Crystal & Symmetry & System & Theory & Remark & Result & measured \\
\hline
HfZrZn$_{4}$ & F$\bar{4}$3m & Al-on-Zn substitution (AlZn), 1 out of 16 & r2SCAN+SOC & - & ΔE$_{sub}$ -0.59 eV & - \\
HfTiGe$_{4}$(010) surface & Amm2 & 5.6 Å thick & AM05 & - & DOS within ~0.2 eV of E$_{F}$ 0.696 states/eV per atom & - \\
In$_{5}$GaP$_{6}$ & C222 & neutral vacant P site (VP) (next to 1 Ga and 3 In), cell size N$_{atoms}$ = 24 & DFT (r2SCAN) & doubtful & net spin magnetisation per cell 0.333 Bohr magnetons; highest spin moment of any atom 0.046 Bohr magnetons & - \\
Ge$_{3}$SiC & Cm & P-on-C substitution (PC) (next to 3 Ge and 1 Si), 1 out of 6 & DFT-PBEsol & - & DOS within ~0.4 eV of E$_{F}$ 0.119 states/eV per atom & - \\
Cu$_{2}$HgSnS$_{2}$Se$_{2}$ & Fmm2 & Cl-on-Se substitution (ClSe), 12.5% Cl-doped & PBEsol+D3(BJ) & doubtful: the moment doesn't fit the electron count, so bands are partly filled on this k-mesh & net spin magnetisation per cell 0.898 Bohr magnetons; highest spin moment of any atom 0.196 Bohr magnetons & - \\
beta-ZnP$_{2}$ & - & - & r2SCAN+D3(BJ)-ATM+SOC & - & heat of formation -0.32 eV/atom & ZnP2 (phase not stated): formation enthalpy = -101.7 kJ/mol (298 K) \\
Hf$_{3}$TiO$_{8}$ & P$\bar{4}$3m & neutral native Hf interstitial (Hf$_{i}$), cell size N$_{atoms}$ = 24 & LAK & - & calculated widest band gap in the vicinity of the Fermi level 3.060 eV; calculated energy separation between the highest filled and lowest empty states 0.673 eV & - \\
Pt$_{2}$NiZn & I4/mmm & - & DFT (r2SCAN) & - & unit-cell parameter a 3.929 Å; lattice constant c 7.084 Å & - \\
ZrPtSi$_{2}$(001) surface & Cmcm & 7.8 Å thick & HISS & doubtful: it includes the strain energy of another functional's geometry & surface energy γ 1.76 J m-2 & - \\
Sr$_{6}$LiMgPd$_{6}$ & C2/m & - & DFT-PBEsol & - & heat of formation -0.53 eV/atom & - \\
LaAl & Cmcm & Ga-on-Al substitution (GaAl) (10-fold site), 1 out of 16 & r2SCAN+SOC & doubtful: it includes the strain energy of another functional's geometry & ΔE$_{sub}$ -0.46 eV & - \\
Hf$_{2}$TaGe$_{6}$(001) surface & C222 & 20.7 Å thick & DFT-PBEsol & - & workfunction 3.90 eV & - \\
SrMgRh$_{2}$Ge$_{2}$ & P4mm & Sn-on-Ge substitution (SnGe) (site 1 of 2), 1 out of 8 & DFT (r2SCAN) & - & DOS within ~0.4 eV of E$_{F}$ 0.382 states/eV per atom & - \\
PtAu$_{2}$(11$\bar{2}$0) surface & P$\bar{3}$m1 & 5.7 Å thick & hybrid DFT (HSE06) & doubtful & workfunction 5.12 eV & - \\
K$_{2}$Se$_{5}$ & C2/m & neutral vacant Se site (VSe) (5-fold site), cell size N$_{atoms}$ = 28 & DFT (LDA) & - & calculated widest band gap in the vicinity of the Fermi level 0.765 eV; calculated energy separation between the highest filled and lowest empty states 0.765 eV & - \\
Ti2Ga & Cmcm & (001) surface, 9.1 Å film & DFT-PBEsol & - & workfunction 4.40 eV & - \\